Compound & Space group & System & Functional & Remark & Work function [eV] \\
\hline
tetragonal Ga$_2$CoIr (110) & P4/mmm, #123 & 4.2 Å thick film & r2SCAN+rVV10 & - & 4.9 \\
tetragonal Mo$_3$Nb$_2$ (110) & P4/mmm, #123 & 9.0 Å thick film & MS1 & - & 4.4 \\
CoPt2Ni2Si4 & - & (11-20) film, about 8 Å thick, with Mo for the outermost Co & GGA-PBEsol & - & 4.9 \\
monoclinic Nb$_2$Zr$_3$N$_5$ (100) & C2/m, #12 & 18.4 Å thick film & GGA-PBEsol & - & 4.5 \\
tetragonal CuRh$_5$ (110) & P4/mmm, #123 & 3.8 Å thick film & r²SCAN & - & 5.2 \\
monoclinic Sc$_6$Ge$_2$PTe$_3$ (010) & C2/m, #12 & 11.8 Å thick film & GGA-PBEsol & - & 4.0 \\
YTe$_2$ & - & slab cut parallel to the (100) plane, ~11 Å thick, outermost Te replaced by S & GGA-PBEsol & - & 5.7 \\
monoclinic InPdCa$_4$ (010) & C2/c, #15 & 13.8 Å thick film & r²SCAN & - & 3.0 \\
orthorhombic Pt$_2$B (010) & Fddd, #70 & 6.4 Å thick film & r2SCAN+SOC & - & 5.4 \\
monoclinic Ag$_2$Te$_2$Se (100) & C2/m, #12 & 6.9 Å thick film & r²SCAN & - & 4.6 \\
Au$_8$Sb & - & slab cut parallel to the (110) plane, ~13 Å thick & EV93 & - & 4.3 \\
tetragonal Mo$_8$W (100) & I4/mmm, #139 & 9.4 Å thick film & HISS & - & 3.5 \\
monoclinic TaHf$_2$S$_4$Se$_2$ & C2/m, #12 & two-dimensional structure, 2 ML & DFT-LDA & - & 5.5 \\
tetragonal ZnPt$_4$Sc$_5$ (101) & P4/mmm, #123 & 13.0 Å thick film & GGA-PBEsol & - & 3.9 \\
TiRhZn & P-3m1 & (11-20) surface, 4.3 Å film & r²SCAN & - & 4.1 \\
tetragonal Nb$_2$ZrN (101) & P4/nmm, #129 & 9.4 Å thick film & HISS & - & 3.7 \\
monoclinic Cu$_3$Ni$_2$Y$_2$ (100) & C2/m, #12 & 13.2 Å thick film & r²SCAN & - & 3.1 \\
Zr2Zn3 & P4/mbm & (100) surface, 6.5 Å film & r²SCAN & - & 3.3 \\
orthorhombic CuIr$_2$La$_2$ (100) & Immm, #71 & 8.6 Å thick film & GGA-PBEsol & - & 3.1 \\
SrPdSi & P213 & (001) surface, 13.0 Å film & GGA-PBEsol & - & 3.3 \\
NbPtS2Se2 & Pm & sheet, 1 layer & GGA-PBEsol & doubtful & 5.1 \\
cubic Pd$_{12}$Mo (001) & Im-3, #204 & 11.0 Å thick film & TM & - & 5.0 \\
orthorhombic AgAu (001) & Imma, #74 & 16.2 Å thick film & MS-B86bl & - & 4.5 \\
tetragonal Al$_2$Os (001) & I4/mmm, #139 & 4.1 Å thick film & WC & doubtful & 3.5 \\